Task: estimate the r²SCAN+D3(BJ) result for TiSn3TeS7 (Pm).
Answer: mean distance between the titanium site and the 6 closest atoms 2.469 Å

Q: What does r²SCAN+rVV10 give for Ti2TaS6 (C2/m)?
A: The mean distance between the titanium site and the 6 closest atoms is 2.430 Å.